{"formula": "Tl3PrS3", "sg": "P21/m", "xc": "r2SCAN+rVV10", "electron density of states mass [m_e]": 0.56, "effective density of conduction states at 300 K [per cm³]": 1.1e+19, "distance to the next conduction band [eV]": 0.00, "hole mass [m_e]": 0.51, "hole density of states mass [m_e]": 1.0, "effective density of valence states at 300 K [per cm³]": 2.5e+19}
{"formula": "CrTaF6", "sg": "Fm-3m", "xc": "r2SCAN+U", "electron density of states mass [m_e]": 9.8, "effective density of conduction states at 300 K [per cm³]": 7.6e+20, "distance to the next conduction band of its spin [eV]": 0.00, "hole mass [m_e]": 3.5, "hole density of states mass [m_e]": 12, "effective density of valence states at 300 K [per cm³]": 1.1e+21}
{"formula": "BaPmAgTe3", "sg": "Cmcm, #63", "xc": "r2SCAN+rVV10", "electron density of states mass [m_e]": 0.66, "effective density of conduction states at 300 K [per cm³]": 1.3e+19, "distance to the next conduction band [eV]": 0.22, "hole mass [m_e]": 0.49, "hole density of states mass [m_e]": 0.58, "effective density of valence states at 300 K [per cm³]": 1.1e+19}
{"formula": "K3Sc3TiS8", "sg": "R-3m, #166", "xc": "r²SCAN", "electron density of states mass [m_e]": 1.9, "effective density of conduction states at 300 K [per cm³]": 6.5e+19, "distance to the next conduction band [eV]": 0.05, "hole mass [m_e]": 0.68, "hole density of states mass [m_e]": 1.8, "effective density of valence states at 300 K [per cm³]": 6.1e+19}
{"formula": "CoVS3", "sg": "P21/m, #11", "xc": "r2SCAN+rVV10", "electron density of states mass [m_e]": 7.1, "effective density of conduction states at 300 K [per cm³]": 4.8e+20, "distance to the next conduction band of its spin [eV]": 0.05, "hole mass [m_e]": 1.3, "hole density of states mass [m_e]": 2.6, "effective density of valence states at 300 K [per cm³]": 1.1e+20}
{"formula": "Ca2TaN3", "sg": "Cmce, #64", "xc": "r²SCAN", "electron density of states mass [m_e]": 0.58, "effective density of conduction states at 300 K [per cm³]": 1.1e+19, "distance to the next conduction band [eV]": 0.46, "hole mass [m_e]": 0.85, "hole density of states mass [m_e]": 1.8, "effective density of valence states at 300 K [per cm³]": 6.1e+19}
{"formula": "NaRhP2O7", "sg": "P21, #4", "xc": "r²SCAN", "electron density of states mass [m_e]": 2.1, "effective density of conduction states at 300 K [per cm³]": 7.7e+19, "distance to the next conduction band [eV]": 0.23, "hole mass [m_e]": 5.0, "hole density of states mass [m_e]": 5.6, "effective density of valence states at 300 K [per cm³]": 3.3e+20}
{"formula": "K2Mn2CrO6", "sg": "C2, #5", "xc": "r2SCAN+U", "electron density of states mass [m_e]": 6.1, "effective density of conduction states at 300 K [per cm³]": 3.8e+20, "distance to the next conduction band of its spin [eV]": 0.35, "distance to the conduction bottom of the other spin [eV]": 0.14, "hole mass [m_e]": 5.4, "hole density of states mass [m_e]": 6.4}
{"formula": "CuInUSe3", "sg": "Cmcm", "xc": "r2SCAN+rVV10", "electron density of states mass [m_e]": 2.5, "effective density of conduction states at 300 K [per cm³]": 1e+20, "distance to the next conduction band of its spin [eV]": 0.21, "hole mass [m_e]": 0.58, "hole density of states mass [m_e]": 0.57, "effective density of valence states at 300 K [per cm³]": 1.1e+19}
{"formula": "β-Li2TiO3", "sg": "C2/c, #15", "xc": "r²SCAN", "electron density of states mass [m_e]": 3.8, "effective density of conduction states at 300 K [per cm³]": 1.9e+20, "distance to the next conduction band [eV]": 0.08, "hole mass [m_e]": 2.0, "hole density of states mass [m_e]": 6.1, "effective density of valence states at 300 K [per cm³]": 3.8e+20}
{"formula": "NaYSiS4", "sg": "P21", "xc": "r²SCAN", "electron density of states mass [m_e]": 2.2, "effective density of conduction states at 300 K [per cm³]": 8e+19, "distance to the next conduction band [eV]": 0.33, "hole mass [m_e]": 1.9, "hole density of states mass [m_e]": 3.4, "effective density of valence states at 300 K [per cm³]": 1.6e+20}
{"formula": "Zr(NH2)2F2", "sg": "C2/m", "xc": "r2SCAN+rVV10", "electron density of states mass [m_e]": 3.9, "effective density of conduction states at 300 K [per cm³]": 1.9e+20, "distance to the next conduction band [eV]": 1.32, "hole mass [m_e]": 0.97, "hole density of states mass [m_e]": 4.1, "effective density of valence states at 300 K [per cm³]": 2.1e+20}
{"formula": "CaUGe2O7", "sg": "C2, #5", "xc": "r2SCAN+U", "electron density of states mass [m_e]": 13, "effective density of conduction states at 300 K [per cm³]": 1.1e+21, "distance to the next conduction band of its spin [eV]": 0.02, "distance to the conduction bottom of the other spin [eV]": 0.31, "hole mass [m_e]": 24, "hole density of states mass [m_e]": 10}
{"formula": "Ba2AuBi", "sg": "Fm-3m", "xc": "r2SCAN+rVV10", "electron density of states mass [m_e]": 0.87, "effective density of conduction states at 300 K [per cm³]": 2e+19, "distance to the next conduction band [eV]": 0.72, "hole mass [m_e]": 0.26, "hole density of states mass [m_e]": 1.4, "effective density of valence states at 300 K [per cm³]": 4.3e+19}
{"formula": "Li2Sr8B20O36(B2O5)(OH)2", "sg": "P-1, #2", "xc": "r²SCAN", "electron density of states mass [m_e]": 1.1, "effective density of conduction states at 300 K [per cm³]": 2.7e+19, "distance to the next conduction band [eV]": 0.77, "hole density of states mass [m_e]": 18, "effective density of valence states at 300 K [per cm³]": 1.9e+21, "distance to the next valence band [eV]": 0.35}
{"formula": "SrCa2CdF8", "sg": "Pmmm, #47", "xc": "r²SCAN", "electron density of states mass [m_e]": 0.67, "effective density of conduction states at 300 K [per cm³]": 1.4e+19, "distance to the next conduction band [eV]": 2.60, "hole mass [m_e]": 6.0, "hole density of states mass [m_e]": 7.6, "effective density of valence states at 300 K [per cm³]": 5.2e+20}